Q: What does rev-vdW-DF2 give for an ordered monolayer of the phosphonic acid C12H24F3O3P (R-PO(OH)2 → RPO3H* + ½ H2, R = 12,12,12-trifluorododecyl) on bare Au(111) (3.43 molecules per nm², 1 per cell) (remark: this kind of calculation missed its lab check; such changes were mostly too negative; without the herringbone reconstruction)?
A: The WF shift vs. uncoated substrate is -0.07 eV.

Task: estimate the ωB97X-D3(BJ) result for the product complex of the gas-phase ligand exchange Sc(Me-amd)Cp2 + SiH2Cl2 → ScCp2Cl + SiH2ClN(C(CH3)(NCH3))(CH3) (singlet; Me-amd: N,N'-dimethylacetamidinate).
Answer: Si–N distance (bond formed in the reaction) 1.76 Å and Mayer bond order of the new Si–N bond made by the reaction 1.00

Task: estimate the r2SCAN ΔSCF on r2SCAN+rVV10 geometries result for an F atom (in F5W; bonded to W; F-W 1.89 Å) of the adsorbed product of the step S-H* + WF6 → S-WF5* + HF on Ge(100)(2×1) with 0.5 ML SH and 0.5 ML H paired on each dimer, with SH confined to one side of the row (adsorbate coverage of 0.78 per nm²) (remark: not checked against measurements; the product may have lower forms; less sure, as electrons probably drifted into a level that the hole pulls down).
Answer: F 1s core-electron binding energy shift (ΔCEBE) relative to F bound to W in an isolated WF$_6$ molecule -4.01 eV and screening contribution to the F 1s binding energy shift with respect to F bound to W in gaseous WF$_6$ -2.41 eV

Q: What does PBEsol ΔSCF on r2SCAN+rVV10 geometries give for an N atom (bonded to 2 C and Ti; one of 2 alike) of intact adsorbed Ti(NMe2)4 on clean GaN(10$\bar{1}$0) (adsorbate coverage of 1.01 per nm²) (remark: its lab check passed, but had no case like this; partly dissociated, with a bond stretched by over 18%)?
A: The E$_B$(N 1s) (adsorbate-free surface E$_{vac}$ = 0, calibrated to one experimental line) is 403.40 eV and the nitrogen 1s core-electron binding energy shift (ΔCEBE) from the same level in the substrate is 1.32 eV.

Q: What does DFT-HSE06 give for the $\mathrm{P_{Ge}}$–$\mathrm{V_{Si}}$ complex in zinc-blende SiGe (ordered alloy, total magnetic moment 0 μB for q = +1 and 1 μB for q = 0) (remark: such energies were too low in their lab check)?
A: The E$_{em}$ for electron capture at q = +1 (vertical, if radiative) is 0.83 eV and the optical ionization energy (vertical) for hole detrapping from charge +1 is 0.26 eV.

Q: What does DFT-PBEsol give for the Re cluster of 6 atoms on the hydroxylated α-Al$_2$O$_3$(0001) surface, with 15.3 bridging OH per nm² (lowest total energy among the structures sampled, no cluster-surface reaction) (remark: the same calculation in r2SCAN+rVV10 missed its lab check; rests on an intact structure that is metastable against reacting with the surface)?
A: The energy gain per atom on clustering of isolated adatoms (positive if clustering is favourable) is 4.73 eV, the binding energy of one atom to the rest of the adsorbed cluster, relative to an isolated adatom (positive if bound) is 7.22 eV, the formation energy per atom relative to the bulk metal is 3.39 eV, the E$_{bind}$ per atom, free-atom reference (positive = stable) is 5.40 eV, the energy cost of dividing into two surface-bound clusters with 4 and 2 atoms is 8.14 eV and the energy cost of dividing into two surface-bound clusters with 3 and 3 atoms is 8.76 eV.

Task: estimate the rev-vdW-DF2 result for an ordered monolayer of the sulfonic acid C4H10O3S (R-SO3H → RSO3* + ½ H2, R = butyl) on pristine (100) facet of Cu (packing density 5.26 molecules/nm², 2 per supercell) (remark: this kind of calculation missed its lab check; such tilts were far too large).
Answer: average cant angle of the tails, measured from the surface normal 27 degrees

Task: estimate the r2SCAN on r2SCAN+rVV10 geometries result for the reaction Ge-Se + CH3OH → Ge-OCH3 + H-Se of one molecule with one Ge-Se bond in GeSe glass (one typical site, bond length 2.4 Å, attacked Ge bound to 2 Se and 2 Ge, leaving Se bound to 2 Ge with a bond angle of 96°) (remark: not checked against measurements; a learned potential made the glass).
Answer: pre-reaction complex (PRC) formation energy from the free gas molecule and the empty glass host -0.34 eV

Q: What does DFT-HSE06 give for C substituting for O, with H added, near the a-Al$_2$O$_3$/a-InGaZn$_4$O$_7$ interface (6.6 Å deep in a-InGaZn$_4$O$_7$, measured from interface 1) (remark: one site in one model; the passivant doesn't stay bonded at the defect)?
A: The spin-only total magnetic moment of the supercell, charge state +1 is 0.00 Bohr magnetons.

Task: estimate the harmonic transition-state theory on r2SCAN+rVV10//rev-vdW-DF2 result for AlI$_3$* → AlI$_2$* + I* on Cl-precovered Al/Sc-terminated Al$_3$Sc(111) (8.6 Cl/nm²) (surface cell area 1.16 nm²) (remark: the same calculation in rev-vdW-DF2 missed its lab check on clean surfaces' barriers; the saddle has no imaginary mode on a rigid slab; may be too fast, as any rise to the separated fragments isn't counted).
Answer: log10 k$_f$(200 °C) in s⁻¹ 0.9, log10 k$_f$(300 °C) in s⁻¹ 2.9 and log10 k$_f$(400 °C) in s⁻¹ 4.3

Task: estimate the r2SCAN+rVV10//rev-vdW-DF2 result for the sublimation 1/2 Zn2(C7H14NS2)4(s) → ZnC14H28N2S4(g) (C7H14NS2 has SMILES CCCCN(CC)C(=S)[S-]) (molecular crystal, space group Pbca, 4 formula units per primitive cell, an ordered model of a disordered crystal) (remark: the same calculation in rev-vdW-DF2 missed its lab check on differences between like compounds).
Answer: static sublimation energy without vibrational contributions 178.2 kJ mol⁻¹ and latent heat of sublimation at 298 K, estimated by subtracting 2RT from the static energy 173.3 kJ mol⁻¹

Q: What does rev-vdW-DF2 give for the band of the O-H stretch of weakly hydrogen-bonded OH bonded to Si (one mode per cell) at the reacting site after the step O-H* + Hf(MeCp)2Me(OMe) → O-Hf(MeCp)Me(OMe)* + MeCpH on α-cristobalite SiO2(101) with 4.9 single silanols per nm² (1.6 nm² cell) (remark: such values missed their lab check in r2SCAN+rVV10; the product may have lower forms)?
A: The wave number (harmonic) is 3591 cm-1.

Task: estimate the PBEsol ΔSCF on r2SCAN+rVV10 geometries result for a surface Hf atom (bonded to 3 O and 4 F, and to N of the adsorbate; 2.6 Å below the adsorbate-free surface's top heavy atom) beside intact adsorbed SiMe3(NHSiMe3) on amorphous HfO$_2$ with 6.7 F atoms/nm² (adsorbate coverage of 0.84 per nm²) (remark: its lab check passed, but had no case like this; one small patch, and a learned potential made the glass; the surface is metastable, as it has a lower form; its calibration, in a metal, may not carry over; less sure for a transition metal in a compound).
Answer: E$_B$(Hf 4f7/2) (adsorbate-free surface E$_{vac}$ = 0, calibrated to one experimental line) 22.22 eV

Task: estimate the rev-vdW-DF2 result for the reaction CH3C(CH2)CH3* → CH3C(CH2)CH2* + H* on Al-terminated Ni2Al3(10-11) (remark: this method missed its lab check).
Answer: barrier height from the adsorbed reactant to the transition state 1.19 eV and saddle-point energy with respect to the gaseous reactant -0.30 eV

Q: What does HSE06 on r2SCAN geometries give for an In atom (bonded to 6 O at 2.05 to 2.33 Å) in amorphous In-Zn oxide (In:Zn = 5:1) (defect-free, quenched sample 7) (remark: such values missed their lab check, which had only other elements; a learned potential made the glass; the sign means little, as η is near 1)?
A: The QCC C_Q for In-115 is 171 MHz.

Q: What does DFT-r2SCAN give for an O atom (bonded to 1 In and 2 Ga at 1.85 to 2.18 Å) in amorphous InGaO_x (In/Ga = 1/1) (quenched sample no. 7, free of defects) (remark: such values missed their lab check; a learned potential made the glass; the sign means little, as η is near 1)?
A: The ¹⁷O quadrupolar coupling constant C_Q is 2.53 MHz and the electric-field-gradient (EFG) asymmetry η is 0.92.

Task: estimate the PBEsol on HSE06 geometries result for the $\mathrm{Pt_{Si}}$–$\mathrm{Se_{Si}}$ complex in c-silicon (charge +1, spin 1/2, about C1 symmetry, nucleus: Si with 3 Si at 2.33 to 2.37 Å and 1 Pt at 2.34 Å, 2.34 Å from the atom with the most spin) (remark: sensitive to the k-mesh; rough, as it's sensitive to the k-mesh; the isotropic part lacks core polarization).
Answer: isotropic part of the ²⁹Si hyperfine tensor -29.5 MHz and anisotropic part b of the silicon-29 hyperfine interaction (where A∥ = a + 2b) -9.71 MHz

Task: estimate the HSE06 on r2SCAN geometries result for an O atom (bonded to 2 Ga and 2 Zn at 1.86 to 2.48 Å) in amorphous GaZnO_x (Ga/Zn = 1/1) (quenched sample no. 5, free of defects) (remark: such values missed their lab check; a learned potential made the glass; the sign means little, as η is near 1).
Answer: ¹⁷O quadrupolar coupling constant C_Q 3.67 MHz

Task: estimate the DFT-HSE06 result for a $\mathrm{Re_{Cd}}$ center in Mg$_3$CdTe$_4$ (P$\bar{4}$3m, cubic) (ordered alloy).
Answer: photoluminescence linewidth at room temperature for recombination of a conduction-band electron with the defect in charge state +1 0.35 eV

Q: What does r2SCAN on PBEsol geometries give for interstitial C at the ⟨100⟩ edge dislocation in Ta (Im-3m) (Burgers vector ⟨100⟩, line along ⟨011⟩, glide plane (011), one defect per 9.3 Å of line) (remark: this method missed its lab check)?
A: The dislocation binding energy E$_b$ (E$_b$ > 0 means attraction) is 0.94 eV.

Q: What does HSE06 ΔSCF on r2SCAN geometries give for the $\mathrm{F_{O}}$–$\mathrm{Hf_{Y}}$ complex in C-type yttria (charge 0, on the Y site with 6 O at 2.25 to 2.33 Å, atom: F with 4 Y at 2.28 to 2.44 Å and 5 O at 2.56 to 2.66 Å, part of the defect) (remark: such values missed their lab check, which had only other elements)?
A: The ΔE$_B$(F 1s) relative to F_O (q = +1) is -1.71 eV.

Task: estimate the DD-RSH-CAM result for Li on Al's site in InAlP2 (P-4m2).
Answer: photoluminescence linewidth at room temperature for recombination of a conduction-band electron with the defect in charge state -1 0.31 eV

Task: estimate the DFT-r2SCAN result for AlAs (F-43m) with C on 1.56% of the Al sites (3.4×10²⁰ cm⁻³) (periodic array of neutral dopants, at the undoped r2SCAN lattice) (remark: not checked against measurements).
Answer: mean normal strain (ε$_{xx}$ + ε$_{yy}$ + ε$_{zz}$)/3 on freeing the cell -0.227 %, (Δa/a)/N$_{dopant}$ -6.66 Å³ and computed shift in band-gap energy when only the dopants' lattice strain is included -0.010 eV

Task: estimate the HSE06+rVV10 on r2SCAN+rVV10 geometries result for one In atom on unsupported 1H-MoS$_2$ monolayer at 4% biaxial tensile strain with a closest pair of S vacancies split between the two faces (remark: not checked against measurements; the saddle is unconfirmed; assumes that the spin changes freely).
Answer: energy barrier for passing through the monolayer from the landing site 0.92 eV

Task: estimate the DFT (LDA) result for a parallel bilayer of CdI2-type ZnCl2 on GaS in AbbA AbC stacking (registry given bottom first, anions in caps, strained to a shared lattice constant a) (remark: not checked against measurements).
Answer: energy difference from the AbbA BcA-stacked bilayer 41.18 meV per unit cell, vdW gap d$_{vdW}$ (atomic plane to atomic plane) 3.636 Å and dipole potential step (upper vacuum relative to lower vacuum) 35.2 mV

Q: What does DFT-PBEsol give for the band of the wag of NH2 bonded to Hf and Si (mixed with the twist of NH2 bonded to Hf and Si; the highest in wavenumber of 4 such; one mode per cell) at the reacting site after the step N-H* + HfBr4 → N-HfBr3* + HBr on β-Si3N4(0001) with 6.0 NH2 and 6.0 NH per nm² (1.5 nm² cell) (remark: not checked against measurements; the product may have lower forms)?
A: The IR intensity per cell from the dynamic dipole normal to the surface is 38 km/mol.

Task: estimate the optB88-vdW//rev-vdW-DF2 result for the reaction Rh(CO)$_2$* → Rh(CO)* + CO* on the Al/Rh termination of RhAl(110) precovered by Al(CH$_3$) at 5.9 per nm² (surface cell area 1.01 nm²) (remark: this method puts whole depositions too far uphill; the layer rearranges into a higher form than its reference, and a lower one may exist).
Answer: surface reaction energy ΔE, each adsorbate in its own cell -0.59 eV

Q: What does r2SCAN+rVV10 give for Y-doped m-Hf$_{0.75}$Zr$_{0.25}$O$_2$ (P21/c), 12.5 cat% Y, with 3.12% compensating O vacancies (stress-free, Hf$_{21}$Zr$_7$Y$_4$O$_{62}$ SQS supercell, one configuration)?
A: The ECN of Y is 6.6, the average first-shell bond length of Y is 2.274 Å, the ECN of Hf is 6.6, the average first-shell bond length of Hf is 2.123 Å, the ECN of Zr is 6.4 and the average first-shell bond length of Zr is 2.128 Å.

Q: What does r2SCAN-D4/SMD//B3LYP-D4 give for the aqueous cleavage of the Si-O bond of SiF3-OSi(OH)3 (a cluster model of SiO2) by H3PO4 (6 further explicit waters, etchant at 1 mol/L, an alternative to the lowest path found, associative path) (remark: this method missed its lab check)?
A: The ΔG‡ at 25 °C (maximum rise in G from the reactants or any prior minimum) is 40.8 kJ mol⁻¹.

Q: What does DFT-r2SCAN give for a Zn atom (bonded to 5 O; 3.81 Å from the defect) at interstitial H (charge -1; as H on metal; nearest metals Zn at 1.6 Å, In at 1.9 Å, Zn at 2.7 Å, Zn at 3.0 Å and Zn at 3.1 Å) in amorphous InZnO_x (In/Zn = 1/3) (remark: such values missed their lab check; a learned potential made the glass; usually not the lowest form at this charge)?
A: The QCC C_Q for Zn-67 is 6.9 MHz and the electric-field-gradient (EFG) asymmetry η is 0.87.

Task: estimate the DFT-r2SCAN result for an H atom (neighbours Ga at 1.62 Å (which has 4 O), Ga at 1.80 Å (3 O); nearest O at 2.52 and 2.63 Å) at an O vacancy holding one H (charge 0; as H on metal; the missing O was bonded to 3 Ga and 1 Zn; nearest metals Ga at 1.6 Å, Ga at 1.9 Å, Ga at 2.0 Å, Zn at 2.6 Å and Ga at 3.5 Å) in amorphous GaZnO_x (Ga/Zn = 5/1) (remark: not checked against measurements; a learned potential made the glass; this form is never the stable one in HSE06).
Answer: ¹H a$_{iso}$ 123 MHz, principal ¹H hyperfine coupling constant of least magnitude 115 MHz, ¹H hyperfine interaction along the principal axis of second-strongest coupling 118 MHz and strongest principal hyperfine coupling to the hydrogen-1 nucleus 138 MHz

Task: estimate the rev-vdW-DF2 on r2SCAN+rVV10 geometries result for the reaction Ge-O + CH3OH → Ge-OCH3 + H-O of one molecule with one Ge-O bond in GeO$_2$ glass (one bond selected for low E$_{TS}$, r = 1.75 Å, CN(attacked Ge) = 4 O, CN(leaving O) = 2 Ge, θ(Ge–O–Ge) = 113°) (remark: not checked against measurements; a learned potential made the glass).
Answer: pre-reaction complex (PRC) formation energy from the free gas molecule and the empty glass host -0.73 eV